Computed values

O vacancy near the interface of SiO2 on the polar faces of 4H-SiC, a-SiO2/4H-SiC(000-1) C-face, interface 2, 2.5 Å into the a-SiO2, site bonded to 2 Si by HSE (remark: one site in one model; one charge is only metastable; this method missed its lab check) => (0/-1) charge transition level above the a-SiO2 VBM 5.94 eV, (0/-1) charge transition level below the CBM of amorphous SiO2 1.54 eV, E(-1/-2) − E_V in terms of the 4H-SiC valence band edge 4.10 eV, (-1/-2) level below E_C of 4H-SiC -0.96 eV, (-1/-2) charge transition level above the a-SiO2 VBM 6.35 eV, (-1/-2) charge transition level below the CBM of amorphous SiO2 1.12 eV